{"compound": "Ti2AlGaO6", "space_group": "R3", "method": "MACE-MPA-0 (machine-learned potential)", "E_f [eV per atom]": -2.70}